First-principles data

tetragonal LaP2Y [P4/mmm, tetragonal] by PET-OMAD-S (machine-learned potential) => bulk modulus B0 73 GPa